With harmonic transition-state theory on RPBE//rev-vdW-DF2, we obtain for the reaction TiBr4* + Si* → TiBr3* + SiBr* on Si-terminated C54-TiSi2(111) (remark: the surface itself rearranges; the barrier may be too low, as DFT didn't follow the whole path) a log10 of the forward rate coefficient in s⁻¹ per surface site at 200 °C, for unit coverages of the reactants of 10.1, a log10 of the forward rate coefficient in s⁻¹ per surface site at 300 °C, for unit coverages of the reactants of 10.5 and a log10 of the forward rate coefficient in s⁻¹ per surface site at 400 °C, for unit coverages of the reactants of 10.8.

Calculations on the reaction CH3CH2CH2C* → CH3CH2CHC* + H* on Al/Sc-terminated Al3Sc(111) with harmonic transition-state theory on rev-vdW-DF2 (remark: this method missed its lab check on barriers) yield a 200 °C forward rate constant, log10(k/s⁻¹) of 9.1, a 300 °C forward rate constant, log10(k/s⁻¹) of 9.9, a 400 °C forward rate constant, log10(k/s⁻¹) of 10.5 and a lg(k_rev/s⁻¹) at 300 °C, site-normalised, unit coverages of 6.2.